First-principles data

* Ta3MoGa2C2 [P3m1], (11-20) surface, 6.2 Å film: r²SCAN mean nearest-neighbor separation 2.215 Å, z_max − z_min of the slab's atomic positions 4.760 Å, smallest interatomic separation 1.995 Å